First-principles data

hybrid DFT (HSE06) run on fluorite-type americium dioxide, +1.5% biaxial strain parallel to (001) finished: magnetization M = 1.7 Bohr magnetons per atom